| Formula | Case | Theory | Copper interstitial migration energy along the most favorable pathway (HSE06) [eV] |
|---|---|---|---|
| alpha-Bi2O3 | ion: Cu, by: interstitial, directions: 1 | a search for hops corrected in HSE06 (with a learned potential, which alone relaxed some or all structures) | 0.77 |